First-principles data

ωB97M-V/SMD//B3LYP-D4 with no outer waters run on B(C₄H₄O₆)(OH)₂⁻ (aq), tetrahedral, singlet, ligand bound by 1 alcohol O and 1 carboxyl O, protonated at alcohol O and carboxyl O; ligand, in any protonation state: L-tartrate finished: Wiberg bond order from B to the ligand's alcohol O = 0.69, WBI of the B–O bond to the ligand's carboxyl group = 0.62, smallest Wiberg bond order among the B–OH bonds = 0.80, WBI_max(B–OH) = 0.89